DFT results

copper gallium sulfide (CuGaS2) (Pmm2) was studied in PBEsol, where its ΔE relative to the I-42d configuration equals 9.062 meV atom⁻¹.